{"compound": "a shorted capacitor of polar (Pca21) Hf0.5Zr0.5O2 (001) between Au(110) electrodes", "system": "8 cation planes thick, ordered alloy, fcc Au strained to fit the film, abrupt single-domain model, polarization counted from cubic fluorite, at the interface that the polarization points away from", "method": "r2SCAN+rVV10", "remark": "not checked against measurements; the electrode is strained by up to 6.0%; an electrode reconstructed; the film reconstructed here", "number of contacts per unit area between film Hf and electrode Au atoms [per nm²]": 2.5, "shortest Hf(film)–Au(electrode) distance [Å]": 3.37, "average Hf(film)–Au(electrode) contact distance [Å]": 3.50}